Simulation summary

According to r²SCAN+rVV10, P63/mmc Mg(10-10) on Fm-3m Cu(100), fit 3 has a work of interfacial separation of 2.40 J/m², a shortest distance across the interface of 2.50 Å and a contact potential difference Φ(Mg) − Φ(Cu) of -0.949 eV.